{"compound": "(11-21) Si2 Ta1 surface", "space_group": "P6422", "system": "outer planes as cut: Si/TaSi/Si/TaSi at depths of 0.0/0.1/1.5/1.6 Å", "method": "optB88-vdW//rev-vdW-DF2", "remark": "not checked against measurements", "workfunction [eV]": 4.59, "experiment": "Si2 Ta1 (P6222): work function = 4.71 eV (298 K)"}
{"compound": "(011) Ni2 Si1 surface", "space_group": "Pnma", "system": "outer planes as cut: Si2/Si2/Ni2/Ni2 at depths of 0.0/0.9/1.1/1.9 Å, axes: 5.0 × 3.7 × 7.0 Å", "method": "r²SCAN+rVV10//rev-vdW-DF2", "remark": "not checked against measurements", "workfunction [eV]": 4.96, "experiment": "Ni2 Si1 (Pnma): work function = 4.9 eV"}
{"compound": "(001) Al3 Zr1 surface", "space_group": "I4/mmm", "system": "outer planes as cut: Zr/Al/Al2/Al at depths of 0.0/0.1/2.3/4.4 Å, axes: 4.0 × 4.0 × 17.3 Å", "method": "r²SCAN+rVV10//rev-vdW-DF2", "remark": "not checked against measurements", "workfunction [eV]": 4.08, "experiment": "Al3 Zr1 (phase not stated): work function = 3.31 eV (1400 K, approximate)"}
{"compound": "NiAl", "space_group": "Pm-3m", "system": "(3 3 -1) surface, unreconstructed, vicinal to (110), second lowest-energy edge termination in PBEsol at midway chemical potentials, whose least coordinated atom is Ni with 7 neighbours, with 0.5 fewer Al atoms per period than the crystal and its terraces would have", "method": "RPBE on rescaled PBEsol geometries", "remark": "not checked against measurements", "workfunction [eV]": 4.51}
{"compound": "(10-12) Al5 W1 surface", "space_group": "P6322", "system": "outer planes as cut: AlW/Al2/Al2/Al2 at depths of 0.0/0.5/1.0/1.5 Å", "method": "RPBE//rev-vdW-DF2", "remark": "not checked against measurements", "workfunction [eV]": 3.91}
{"compound": "(210) Co1 Si1 surface", "space_group": "P213", "system": "outer planes as cut: CoSi/Co/Si/CoSi at depths of 0.0/0.2/0.3/0.4 Å", "method": "optB88-vdW//rev-vdW-DF2", "remark": "not checked against measurements", "workfunction [eV]": 5.04, "experiment": "Co1 Si1 (P213): work function = 4.87 eV (polycrystal)"}
{"compound": "bare C54-phase TiSi2(001)", "method": "RPBE on r²SCAN+rVV10 geometries", "remark": "the thin slab distorts; the surface is metastable, as it has a lower form", "workfunction [eV]": 3.66}
{"compound": "(011) Rh2 Si1 surface", "space_group": "Pnma", "system": "outer planes as cut: Rh2/Rh2/Si2/Si2 at depths of 0.0/0.9/1.1/2.1 Å, axes: 5.5 × 3.9 × 7.4 Å", "method": "optB88-vdW//rev-vdW-DF2", "remark": "not checked against measurements", "workfunction [eV]": 4.76}
{"compound": "CuAl", "space_group": "C2/m", "system": "(201) surface, outer planes as cut: AlCu/Al/Cu2/Cu at depths of 0.0/0.1/0.7/0.8 Å, axes: 12.1 × 4.1 × 6.9 Å", "method": "RPBE//rev-vdW-DF2", "remark": "not checked against measurements", "workfunction [eV]": 4.17}
{"compound": "RuAl", "space_group": "Pm-3m", "system": "(2 2 -1) surface, unreconstructed, vicinal to (110), second lowest-energy edge termination in PBEsol at midway chemical potentials, whose least coordinated atom is Ru with 7 neighbours, with 0.5 fewer Al atoms per period than the crystal and its terraces would have", "method": "r²SCAN+rVV10 on rescaled PBEsol geometries", "remark": "not checked against measurements; run without spin, though a magnetic state lies lower", "workfunction [eV]": 4.83}
{"compound": "Mo1 Si2", "system": "(4 3 -1) free surface, C11b structure, unreconstructed, vicinal to (110), lowest-energy edge termination in PBEsol at midway chemical potentials, whose least coordinated atom is Si with 5 neighbours, stoichiometric", "method": "RPBE on rescaled PBEsol geometries", "remark": "not checked against measurements", "workfunction [eV]": 4.13}
{"compound": "Si2 W1", "system": "(3 3 -2) free surface, C11b structure, unreconstructed, vicinal to (110), second lowest-energy edge termination in PBEsol at midway chemical potentials, whose least coordinated atom is Si with 5 neighbours, stoichiometric", "method": "LDA on rescaled PBEsol geometries", "remark": "not checked against measurements", "workfunction [eV]": 4.71}